Computed values

SiCl3N(C(CH3)(NCH3))(CH3) on NiSi(010) with an Ni/Si-terminated surface, indexed with b < a < c
functional: rev-vdW-DF2
remark: a lower, chelated state may have been missed
ZPE change on adsorption: -0.01 eV
net adsorbate charge (Bader partitioning of the electron density): -1.29 e
ΔΦ (after minus before adsorption) at one adsorbate per 1.73 nm²: -0.47 eV
highest adsorbate normal-mode frequency (harmonic approximation): 3033 cm⁻¹

Ir(CH2CHCH2)(CO)3/Ir(100)
functional: rev-vdW-DF2
ZPE change on adsorption: -0.01 eV
net adsorbate charge (Bader partitioning of the electron density): -0.25 e
ΔΦ (after minus before adsorption) at one adsorbate per 1.86 nm²: -0.13 eV
highest adsorbate normal-mode frequency (harmonic approximation): 3059 cm⁻¹

HN(CH3)2 adsorbed on Al-terminated D023-ZrAl3(110)
functional: rev-vdW-DF2
ZPE change on adsorption: 0.07 eV
net adsorbate charge (Bader partitioning of the electron density): -0.10 e
ΔΦ (after minus before adsorption) at one adsorbate per 1.47 nm²: -0.75 eV
highest adsorbate normal-mode frequency (harmonic approximation): 3288 cm⁻¹

AlF3 adsorbed on Al-terminated NiAl(100)
functional: rev-vdW-DF2
ZPE change on adsorption: 0.01 eV
net adsorbate charge (Bader partitioning of the electron density): -1.22 e
ΔΦ (after minus before adsorption) at one adsorbate per 1.0 nm²: 0.77 eV
highest adsorbate normal-mode frequency (harmonic approximation): 815 cm⁻¹

Al(N(CH3)2)2(Me-amd) on Al/Ru-terminated RuAl(110), Me-amd: N,N'-dimethylacetamidinate
functional: rev-vdW-DF2
ZPE change on adsorption: 0.02 eV
net adsorbate charge (Bader partitioning of the electron density): 0.14 e
ΔΦ (after minus before adsorption) at one adsorbate per 1.77 nm²: -1.21 eV
highest adsorbate normal-mode frequency (harmonic approximation): 3074 cm⁻¹

AlH2(CH3) on Al-terminated Ni2Al3(10-11)
functional: rev-vdW-DF2
ZPE change on adsorption: 0.06 eV
net adsorbate charge (Bader partitioning of the electron density): -0.96 e
ΔΦ (after minus before adsorption) at one adsorbate per 1.21 nm²: 0.25 eV
highest adsorbate normal-mode frequency (harmonic approximation): 3026 cm⁻¹

Al(N(CH3)2)2Cl adsorbed on Al/Cu-terminated η2-CuAl(001) (axes b < c < a)
functional: rev-vdW-DF2
ZPE change on adsorption: 0.06 eV
ΔΦ (after minus before adsorption) at one adsorbate per 1.23 nm²: 0.07 eV
highest adsorbate normal-mode frequency (harmonic approximation): 3013 cm⁻¹